Calculated properties

compound	space group	case	functional	remark	result
(Ca, Hf)-codoped w-Al$_{0.67}$Sc$_{0.33}$N with Ca on 4.17% and Hf on 4.17% of cation sites	-	relaxed lattice parameters and positions (zero stress), one Al$_{28}$Sc$_{16}$Hf$_2$Ca$_2$N$_{48}$ SQS, no configurational averaging	HSE06 on r2SCAN+rVV10 geometries	this method missed its lab check	calculated band gap E$_g$ (counting any defect levels) 4.16 eV
adlayer of NiCp on Al-terminated Ni2Al3(10-11)	-	periodic surface cell of 1.93 square nanometres	r2SCAN+rVV10//rev-vdW-DF2	not checked against measurements	mean formation energy per adsorbate at 3.6 per nm², against Ni(s), CH$_4$(g) and H$_2$(g) 4.71 eV; mean formation energy per adsorbate at 4.7 per nm², against Ni(s), CH$_4$(g) and H$_2$(g) 5.36 eV
reaction [Ge(OH)$_4$] + C$_9$H$_7$NO ⇌ [Ge(C$_9$H$_6$NO)(OH)$_3$] + H$_2$O in aqueous solution	-	ligand, in any protonation state: 8-hydroxyquinolinate	DLPNO-CCSD(T)/CBS//B3LYP-D4 plus ωB97M-V/SMD solvation with no outer waters	not checked against measurements, and ωB97M-V/SMD's mean absolute error on binding constants is 9.3 log units	log K value for the reaction at 25 °C 0.1
single zirconium adatom at the B-type step edge, with its triangular microfacet, on platinum (111)	-	-	DFT-PBEsol	the same calculation in r2SCAN+rVV10 missed its lab check on barriers; the adatom is metastable, as it's lower once it enters or rearranges the surface	hopping activation energy on the upper side of the step, on the terrace 0.193 eV; activation energy for adatom hopping along the foot of the step 0.590 eV; descent saddle-point energy for the hop mechanism, relative to the upper-edge adsorption site 0.581 eV; Ehrlich-Schwoebel (ES) barrier, hopping mechanism, as descent saddle minus terrace saddle 0.821 eV; E$_{ex}$ for descent of the step (from the upper edge) 0.062 eV; additional step-edge barrier for exchange descent, taken as descent saddle energy minus terrace saddle energy 0.303 eV
non-crystalline In-Zn oxide of metal composition In:Zn = 2:1	-	Zn atom (bonded to 4 O at 1.90 to 2.02 Å) (the higher in coupling of 2 such), no defects, quench #8	LAK on r2SCAN geometries	such values missed their lab check; a learned potential made the glass	C_Q(⁶⁷Zn) 21.3 MHz
additional N atom in a-Ta$_{50}$Si$_{20}$N$_{30}$	-	average over simulation cells, zero-point energy not included	PBEsol on rescaled r2SCAN geometries	not checked against measurements; the glass itself settled at a site, which makes this unsure; a learned potential made the glass	solution energy E$_s$ per dissolved atom at the energetically preferred site, from N$_2$ gas -1.56 eV
shorted metal-ferroelectric-metal structure of Pca2_1 ZrO$_2$(001) with Ti-terminated TiN(111) as top and bottom electrodes	-	8 cation planes thick, rock-salt TiN strained to fit the film, abrupt single-domain model, polarization counted from cubic fluorite, with 1/2 O added for each outermost cation at its top interface, polarized toward the top interface	spin-polarized r2SCAN+rVV10 on geometries relaxed without spin	not checked against measurements; includes any change in the interface's reconstruction	energy of the oxidized interface relative to the stoichiometric one (uncorrected, referenced to O$_2$ at 0 K) -5.82 eV per O added
HfO$_2$	Pca2$_1$, No. 29	H interstitial next to Mg substituting for Hf, charge 0, spin 1/2, about C1 symmetry, nucleus: O with 1 Mg at 2.10 Å and 2 Hf at 2.24 to 2.27 Å, with the most spin	hybrid DFT (HSE06)	this charge is never the stable one; the electron may be partly the host's own	spin-up minus spin-down p occupation in the atom's PAW sphere 0.679 electrons
the reaction cyclo[CH2CH2CH2CHCH]* → cyclo[CH2CH2CHCHCH]* + H* on Ir(100)	-	-	r2SCAN+rVV10//rev-vdW-DF2	the same calculation in rev-vdW-DF2 missed its lab check	reaction barrier measured from the adsorbed reactant 0.34 eV; TS energy vs. gas-phase reactant -1.81 eV
[MgBr(H$_2$O)$_5$]⁺ dissolved in water	-	octahedral, S = 0	B3LYP-D4/C-PCM with no outer waters	-	Mg–Br bond length 2.629 angstrom; length of the shortest Mg–OH₂ bond 2.095 angstrom; max. magnesium–water bond length r(Mg–O$_w$) 2.105 angstrom
bare, unpassivated (100) MgO	-	surface O atom (bonded to 3 Mg, and to Al of the adsorbate; 0.3 Å above the adsorbate-free surface's top heavy atom) beside the adsorbed product of the step AlMe3 → AlMe2* + Me*, surface coverage 0.71 nm⁻²	PBEsol ΔSCF on r2SCAN+rVV10 geometries	its lab check passed, but had no case like this; the product may have lower forms	BE(O 1s) relative to E$_{vac}$ of the surface prior to adsorption (single-line experimental calibration) 534.41 eV; ΔE$_B$(O 1s) relative to the substrate line 0.37 eV
Mo2C	Pbcn	Os migration by the interstitial mechanism, axes a < c < b	DFT (r2SCAN)	not checked against measurements	diffusion barrier along [001] 0.59 eV; migration barrier in all three dimensions 1.31 eV; solution energy at the highest saddle point, relative to bulk Os 6.77 eV
pristine (1$\bar{1}$02) facet of α-Al$_2$O$_3$	-	etch step *Al + *OH + HF(g) → *Al-F + H2O(g) (HF turning OH into H2O; once the site has reacted with 1 HF), lateral cell size: 1.22 nm²	RPBE//r2SCAN+rVV10	not checked against measurements; other bonds change too	E(separated products) − E(separated reactants) at the best site found -0.06 eV
otherwise adsorbate-free GaP(110) surface	-	reaction AsHC(CH3)3* → AsH* + H* + CH2C(CH3)2(g) (β-hydride elimination; the group's β H atom goes to a surface P atom that is bonded to its site) at two bonded surface atoms (Ga-AsHC(CH3)3 and P-H), 1.25 nm² simulation cell	RPBE//r2SCAN+rVV10	not checked against measurements	reaction energy to the separated products 1.56 eV; energy change of reaction up to the adsorbed products 1.75 eV; E$_{des}$ of the gaseous product -0.19 eV
wurtzite ZnO with Si on 2.08% of the cation sites and compensating vacancies on 2.08% of the cation sites	-	stress-free, one quasi-random Zn46SiO48 cell, uniform polarization reversal through the layered hexagonal structure	DFT-PBEsol	not checked against measurements	switching barrier E$_b$ 110.5 meV per formula unit; E$_{reversed}$ − E$_{initial}$ (dopants fixed in place) 0.0 meV per formula unit; ½ΔP on switching, c-axis component 85.6 μC cm⁻²
La$_2$Si$_2$O$_7$ in non-crystalline form	-	reaction La-O + NH3 → La-NH2 + H-O of one molecule with one La-O bond, one 2.68-Å bond chosen as typical, the La under attack bonded to 7 O, the departing O to 1 Si and 3 La at 88°, 102° and 105° to that bond, molecule next to it, not yet reacted	r2SCAN+rVV10	a learned potential made the glass; other bonds change too	Bader charge on the attacked La atom 2.20 e; Bader charge of the leaving oxygen -1.53 e; atoms-in-molecules (AIM) net charge of the molecule's nitrogen -1.38 e; Bader effective charge of the H atom that undergoes transfer 0.46 e